Formula	Symmetry	Method	Computed band gap [eV]
LuTeBr	Pmmn	hybrid DFT (HSE06)	1.89
Eu2Sc2O5	Ima2	DFT (r2SCAN)	0.33
Be7B26	P1	r²SCANh	1.14
Bi2O2(SeO3)	Cmc2_1	hybrid DFT (HSE06)	3.32
NiMnFeF6	P312	DFT (PBE)	0.00
BaCdOS	P6_3mc	DFT (r2SCAN)	2.40
GaAsO3	P2_1	DD-r²SCANH with spin-orbit coupling	6.05
K2MgSiS4	P21	hybrid DFT (HSE06)	4.73